Simulation summary

formula	symmetry	case	theory	remark	result
F_i defect in amorphous Ga-Zn oxide, cation ratio Ga:Zn = 1:2	-	at a site where it rests at charge -1 as a fluoride ion, with F bonded to Zn at 1.91 Å, Zn at 2.11 Å, Zn at 2.32 Å, Fermi level at the conduction band minimum, against ½F2	DFT-r2SCAN	a learned potential made the glass; not checked against measurements; one site in one model	defect formation energy, q = -1 -3.81 eV
pristine Mo(110)	-	band of the antisymmetric Mo-O stretch of O bonded to three Mo (the higher in wavenumber of 2 such; one mode per cell) at the reacting site after the step OH* → O* + H* (earlier: OH is adsorbed alone), 1.1 nm² cell	r²SCAN+rVV10	such values missed their lab check in r2SCAN+rVV10; the product may have lower forms	harm. freq. 415 cm^-1; harmonic freq. (deuterated, H → D) 415 cm^-1
diamond-cubic germanium	Fd-3m, no. 227	S-vacancy complex (S<sub>Ge</sub>–Va<sub>Ge</sub>), at the measured lattice, charge -1, spin 1/2, about Cs symmetry, nucleus: Ge with 4 Ge at 2.45 to 2.49 Å, 4.33 Å from the atom with the most spin, mean of 2 alike	DFT-HSE06	probably depends on the cell's size; sensitive to the k-mesh	spin density integrated over the atom's Voronoi cell 0.037 electrons; PAW-sphere s spin population of the atom 0.003 electrons; PAW-sphere p spin population of the atom 0.019 electrons; d-orbital spin population in the atom's PAW sphere 0.001 electrons
tetragonal lead titanium oxide	-	interstitial Co atom (Co<sub>i</sub>)	DFT-r2SCAN	-	QTAIM charge of the Co atom with the defect in the 0 charge state 0.60 e
amorphous InGaZnO_x (In/Ga/Zn molar ratio 10/1/1)	-	O atom (bonded to 3 In and 1 Zn; to 4 In without the defect; 3.87 Å from the defect) at interstitial H (charge +1; as a hydroxyl; nearest metals Zn at 2.5 Å, In at 2.8 Å, In at 2.9 Å, In at 2.9 Å and In at 3.0 Å)	LAK on r²SCAN geometries	such values missed their lab check; a learned potential made the glass	NQCC C_Q for ¹⁷O -2.19 MHz
reaction 5 Mo((CH3)3CN)2(N(CH3)2)2(g) + 3 SiH4(g) → Mo5Si3(s) + 10 CH3C(CH2)CH3(g) + 20 HCN(g) + 31 H2(g)	-	-	r²SCAN+rVV10//rev-vdW-DF2	this method missed its lab check, putting depositions too far uphill	E<sub>elec</sub>(products) − E<sub>elec</sub>(reactants) 44.89 eV; Gibbs reaction energy at 200 °C, all gases at 1 bar each 1.75 eV; Gibbs reaction energy at 300 °C, all gases at 1 bar each -5.68 eV; Gibbs reaction energy at 400 °C, all gases at 1 bar each -13.16 eV
BN	F-43m	As on B's site, charge +2	PBEsol (partly with r²SCAN force constants) + T-matrix	not checked against measurements; the defect's scattering is probably a little low; a charged defect's resonance can depend on the cell's size; from a small supercell, whose images affect the defect strongly	lowest phonon scattering resonance frequency (sharp or broad) from phase-shift analysis 7.9 THz
one Zr atom on an ideal, vacancy-free GaSe ML membrane (freestanding)	-	-	RPBE on r²SCAN+rVV10 geometries	not checked against measurements; the atom pulls one of the sheet's from its place	penetration barrier through the sheet from the landing site 2.66 eV
aqueous oxidation of the Si-C bond in Si(OH)F<sub>2</sub>-CH<sub>3</sub>, a cluster model of a low-k organosilicate, by H<sub>2</sub>O<sub>2</sub> with F⁻	-	3 further explicit waters, etchant at 1 mol/L, its parts already together, multistep oxidation	r²SCAN-D4/SMD//B3LYP-D4	this method missed its lab check	Gibbs free energy barrier at 25 °C (largest rise from the reactants or any preceding minimum) 69.4 kJ/mol; log10 of the per-bond transition state theory rate in s⁻¹ at 25 °C with 1 M preformed etchant complex 0.6
pristine anatase TiO<sub>2</sub>(101)	-	N atom (bonded to H, N and C; donating an H bond to O) of intact adsorbed benzotriazole, coverage 0.86 per nm²	r²SCAN ΔSCF on r²SCAN+rVV10 geometries	not checked against measurements	core-level N 1s binding-energy shift (relative to N bonded to H, C and N in gaseous benzotriazole) -0.67 eV; initial-state part of the N 1s shift (relative to N bonded to H, C and N in gaseous benzotriazole) 0.69 eV; final-state (screening) part of the N 1s shift (relative to N bonded to H, C and N in gaseous benzotriazole) -1.36 eV
anatase TiO<sub>2</sub>:Lu,Ta (1 Lu and 1 Ta at Ti sites, 16-formula-unit cell)	-	lowest arrangement found, stress-free, space group Pm, the ideal anatase cell's axes a ≤ b	DFT-PBEsol	the same calculation in r2SCAN+rVV10 missed its lab check; the cell is polar, so this may be a frozen ferroelectric's response	frequency of the soft mode polarized along a 109 cm^-1; frequency of the b-polarised soft phonon 39 cm^-1; soft-mode frequency along the c axis 298 cm^-1; soft-mode share of the a-axis lattice permittivity 0.12; soft-mode share of the b-axis lattice permittivity 0.24; relative weight of the soft mode in the phonon part of the permittivity (E ∥ c) 0.20
β-Si3N4(0001) with 6.0 Si-H and 6.0 NH per nm²	-	Hf atom (bonded to H and 4 Cl) of intact adsorbed HfCl4, coverage 0.67 per nm²	HSE06 ΔSCF on r²SCAN+rVV10 geometries	its lab check passed, but had no case like this; its calibration, in a metal, may not carry over; less sure, as electrons probably drifted into a level that the hole pulls down; less sure for a transition metal in a compound	E<sub>B</sub>(Hf 4f7/2) (adsorbate-free surface E<sub>vac</sub> = 0, calibrated to one experimental line) 22.69 eV
hexagonal hafnium diboride (HfB<sub>2</sub>)	P6/mmm, no. 191	vacancy-mediated Ir diffusion, on Hf's site, paired with a vacancy of Hf	optB86b-vdW on r²SCAN geometries	not checked against measurements; may not be converged with the cell's size	solute–vacancy binding energy (positive = attractive) 0.66 eV
wurtzite gallium(III) nitride	P6<sub>3</sub>mc, no. 186	substitutional Ge impurity at the Ga site neighboring a substitutional Li impurity at the Ga site (Ge<sub>Ga</sub>–Li<sub>Ga</sub>), charge +1, spin 1, about C1 symmetry, nucleus: Ga with 4 N at 1.93 to 1.95 Å, 3.88 Å from the atom with the most spin	PBEsol on HSE06 geometries	the isotropic part lacks core polarization	A<sub>iso</sub>(⁶⁹Ga) -36.3 MHz; ⁶⁹Ga anisotropic hyperfine parameter b (A∥ = a + 2b) 1.26 MHz
SiH<sub>3</sub>SiH<sub>2</sub> on δ-Ni<sub>2</sub>Si(100) in the b < a < c setting, Ni-terminated, precovered with CO (5.7 nm⁻²)	-	1.05 nm² cell	RPBE//rev-vdW-DF2	the same calculation in rev-vdW-DF2 missed its lab check on clean surfaces; the layer rearranges into a higher form than its reference, and a lower one may exist	E<sub>f</sub> (vs. SiH<sub>4</sub>(g), H<sub>2</sub>(g)) -0.27 eV
bixbyite indium sesquioxide	Ia-3, no. 206	substitutional Y impurity at the In site (Y<sub>In</sub>), C2-symmetric In site, charge +2, no free-carrier scattering, 1e20 defects/cm³	r²SCAN + T-matrix and Boltzmann transport	this method missed its lab check on dopants that give free carriers; the defect's scattering is probably a little low	κ<sub>ph</sub> at T = 200 K 17.3 W/m·K; κ<sub>ph</sub> at T = 400 K 8.45 W/m·K; κ<sub>ph</sub> at T = 600 K 5.83 W/m·K
Sb_Ti defect at a depth of 4.2 Å in Si-terminated C49-TiSi<sub>2</sub>(021)	-	axes a < c < b	BEEF-vdW on rescaled rev-vdW-DF2 geometries	the same calculation in rev-vdW-DF2 missed its lab check on pure metals; the real surface would probably be partly covered by its own adatoms; reference state: metastable, as a structure with a displaced host atom lies over 1 eV lower	energy change on moving the impurity to this site from an equivalent site 4.5 Å below the surface 0.18 eV
amorphous Ga-Zn-O with Ga:Zn = 1:5	-	Zn atom (bonded to 4 O at 1.86 to 2.21 Å), defect-free, quenched sample 4	DFT-r2SCAN	such values missed their lab check; a learned potential made the glass	⁶⁷Zn quadrupolar coupling constant C_Q 49.0 MHz; electric field gradient asymmetry parameter 0.64
R3m-phase InGaZnO<sub>4</sub> doped on the Zn site at P/(P + Zn) = 11.1 at.% (1.4×10²¹ P atoms/cm³)	-	crystal with Ga and Zn in separate layers, periodic array of neutral dopants, at the undoped r2SCAN lattice, lowest competing form, site symmetry m	DFT-r2SCAN	not checked against measurements	energy relative to the preferred form with site symmetry m 0.06 eV; average P nearest-neighbor distance 1.561 angstrom; minimum nearest-neighbour distance of P 1.553 angstrom; longest first-neighbour distance around the phosphorus atom 1.583 angstrom; displacement of the P atom from its ideal lattice site 0.23 angstrom
Ag at the Σ7 (0001) twist grain boundary in hcp Ru	-	one solute atom per 1.33 nm²	RPBE	the same calculation in r2SCAN missed its lab check	impurity segregation energy from substitutional solution in bulk ruthenium, energetically most favourable site (negative if bound) -0.71 eV
(101)-oriented alpha-cristobalite SiO<sub>2</sub> with 4.9 Q3 Si-OH surface sites per nm²	-	band of the rock of CH3 bonded to Si (mixed with the antisymmetric Si-C stretch of CH3 bonded to Si; the 2nd highest in wavenumber of 3 such; 2 modes per cell) at the reacting site before the step O-SiMe3* + BCl3 → O-BCl2* + SiMe3Cl (earlier: SiMe3(NMe2) binds at O-H and loses NMe2 as HNMe2), 1.6 nm² cell	r²SCAN+rVV10	not checked against measurements	IR intensity per cell with the field normal to the surface 0.3 km/mol
corundum (aluminium oxide)	-	substitutional Hf impurity at the Al site neighboring a substitutional Hf impurity at the Al site (Hf<sub>Al</sub>–Hf<sub>Al</sub>), charge +1, spin 1/2, about D3 symmetry, nucleus: Al with 6 O at 1.83 to 2.00 Å, 3.51 Å from the atom with the most spin, mean of 6 alike	DFT-HSE06	the isotropic part lacks core polarization	principal ²⁷Al hyperfine coupling of smallest magnitude 1.76 MHz; ²⁷Al principal hyperfine constant A<sub>ii</sub> (middle in magnitude) 1.78 MHz; ²⁷Al principal hyperfine constant A<sub>ii</sub> (largest in magnitude) 2.88 MHz
amorphous InGaZnO_x (In/Ga/Zn molar ratio 1/1/2)	-	O atom (bonded to 2 In and 2 Zn at 1.90 to 2.34 Å), defect-free, quenched sample 7	HSE06 on r²SCAN geometries	such values missed their lab check; a learned potential made the glass	NQCC C_Q for ¹⁷O 2.75 MHz
organosilicate glass (SiCOH) with one methyl group to three Si (modelled as Si30C10O55H30)	-	reaction Si-CH3 + H2S → Si-SH + CH4 of one molecule with one Si-CH3 bond, at one 1.84 Å bond picked as typical, with the attacked Si bonded to 3 O and 1 C, and the leaving C to 3 H and 1 Si at angles of 110°, 111° and 111° to the bond	PBE0-D3(BJ) on r²SCAN+rVV10 geometries	barely checked against measurements; the glass is a bond-switching model; probably about 0.2 eV too low, to judge by coupled cluster on molecules; the saddle has a second imaginary mode	ΔE‡ (relative to the separated gas molecule and glass) 2.51 eV; reaction barrier measured from the molecule's most stable state beside the bond 2.89 eV
Ga-O bond breaking by HF(aq) in Ga<sub>2</sub>O<sub>3</sub> modeled as a GaF<sub>2</sub>(H<sub>2</sub>O)-OGa(OH)<sub>2</sub>(H<sub>2</sub>O) cluster	-	3 further explicit waters, etchant at 1 mol/L, a path on which the metal first binds the new group	ωB97M-V/SMD//B3LYP-D4	this method missed its lab check; the metal has fewer neighbors than in many solids, so may react far more easily than its film; the metal may hold too few waters; ωB97M-V's barriers on metals are below measured ones; forms with a further bridge, which can be much lower, were left out	Gibbs free energy barrier at 25 °C (largest rise from the reactants or any preceding minimum) 44.9 kJ/mol; lg(k/s⁻¹) per bond from Eyring theory at 25 °C and c(etchant) = 1 mol/L 4.9
monoclinic ScAl<sub>7</sub>N<sub>8</sub>	Cm, no. 8	substitutional Cd impurity at the Al site (Cd<sub>Al</sub>), an ordered alloy, on the 2a site with 4 N neighbours at a mean 1.91 Å, with the pure elements as reservoirs	rev-vdW-DF2 with HSE06 band edges	not converged with the cell's size; not checked against measurements	formation energy with the Fermi level at midgap 4.39 eV; equilibrium charge state for a mid-gap Fermi level -1 e
Se-substituted 3C-SiC (F-43m) at a doping level of 1.5×10²¹ atoms/cm³ (3.12% of Si lattice positions)	-	periodic array of neutral dopants, at the undoped r2SCAN lattice, site symmetry -43m, no spin-orbit coupling	HSE06 on r²SCAN geometries	this method missed its lab check; another form is close in energy, and other methods may prefer it	calculated dopant-induced band-gap change ΔE<sub>g</sub> between host-derived band edges -0.113 eV
bare Cu(111) surface	-	P atom (bonded to 3 F, and to Cu of the surface) of intact adsorbed PF3, coverage 1.14 per nm²	r²SCAN+rVV10	-	P–F bond length 1.56 angstrom; P–Cu bond length to the surface 2.14 angstrom; z − z(top heavy atom of the adsorbate-free surface) 2.2 angstrom
monoclinic hafnium dioxide	P2<sub>1</sub>/c, no. 14	substitutional Sc impurity at the Hf site (Sc<sub>Hf</sub>), charge +1, spin 1, about C1 symmetry, nucleus: O with 2 Hf at 2.16 to 2.27 Å and 1 Sc at 2.19 Å, 2.72 Å from the atom with the most spin	r²SCAN on HSE06 geometries	a lower, rearranged state exists; in a test radical the isotropic part was over 25% off the all-electron value	¹⁷O isotropic hyperfine coupling constant -44.5 MHz; anisotropic ¹⁷O hyperfine coupling constant b (A∥ = a + 2b) -47.7 MHz
w-aluminum nitride	-	substitutional Ge impurity at the Al site neighboring a vacant Al site (Ge<sub>Al</sub>–Va<sub>Al</sub>), charge 0, spin 1, about C1 symmetry, nucleus: N with 3 Al at 1.87 Å, 3.47 Å from the atom with the most spin	r²SCAN on HSE06 geometries	in a test radical the isotropic part was over 25% off the all-electron value	isotropic part of the nitrogen-14 hyperfine tensor 23.6 MHz; ¹⁴N anisotropic hyperfine constant b (A∥ = a + 2b) 16.9 MHz
Zn4SeS3	P-43m	Br on Se's site, an ordered alloy	r²SCAN with HSE06 band edges	this method missed its lab check	most positive stable charge 1 e; lowest charge state that is stable 0.00 e
MgO	Fm-3m	Co on Mg's site, net spin 3 μB at charge 0 and 2 μB at charge -1	HISS + one-dimensional multiphonon theory with HSE06 coupling	other routes probably dominate; such values missed their lab check badly, and real capture can be far faster	direct multiphonon electron capture cross-section at room temperature, charge state 0 1.4e-20 cm²